DFT results

We ran HSE06 on the tetragonal LiErO2(101) surface (outermost layer Li, subsurface O, from the bulk band edges) (remark: 4f levels left out) and found that its electron affinity (EA) is 0.66 eV.
When the (01-111) surface of LiNbO2 (R3m) (ending in O over Li, from the bulk band edges) is calculated with r2SCAN, the electron affinity (EA) is 1.43 eV.
We ran r²SCAN+rVV10 on the (001) surface of InGa2Cl7 (Pna21) (ending in Cl over Cl, from the bulk band edges) and found that its electron affinity (EA) is 3.63 eV.
When the Cu2MgSiSe2S2(112) surface (Fmm2) (outermost layer Cu2SeS, subsurface MgSiSeS, from the bulk band edges) is calculated with HSE06, the electron affinity (EA) is 3.68 eV.
When the Na4Fe2O5(10-2) surface (P2_1/c) (outermost layer O, subsurface Na2FeO, from the bulk band edges) is calculated with r²SCAN+U, the electron affinity (EA) is 1.75 eV.
When the MoSi2O6(100) surface (C2/c) (outermost layer O, subsurface Mo, from the bulk band edges) is calculated with HSE06, the electron affinity (EA) is 4.11 eV.
We ran r²SCAN+rVV10 on the InAlCl4(210) surface (Pnma) (outermost layer Cl, subsurface Cl and Cl, from the bulk band edges) and found that its electron affinity (EA) is 2.84 eV.
When the Pb2CdO2Cl2(20-3) surface (C2/m) (outermost layer Cl, subsurface Pb, Cd and O, from the bulk band edges) is calculated with r²SCAN+rVV10, the electron affinity (EA) is 3.52 eV.
When a (130)-oriented surface of ZrS3 (zirconium trisulfide) (Cmcm) (outermost layer S, subsurface S (out of ZrS), Zr (out of ZrS), S and S, from the bulk band edges) is calculated with r²SCAN+rVV10, the electron affinity (EA) is 4.62 eV.
We ran HSE06 on the (01-12) surface of YAB (YAl3(BO3)4) (R32) (ending in O over YBO (out of YAlB2O2) and O, from the bulk band edges) and found that its electron affinity (EA) is 0.96 eV.
We ran HSE06 on the AgSn2TeS3(01-15) surface (R-3m) (outermost layer a half layer of Sn, subsurface 2 S, from the bulk band edges) and found that its electron affinity (EA) is 5.19 eV.
When a (100)-oriented surface of Bi2Se3 (bismuth selenide) (P2_1/m) (outermost layer Se, subsurface BiSe, from the bulk band edges) is calculated with HSE06, the electron affinity (EA) is 4.44 eV.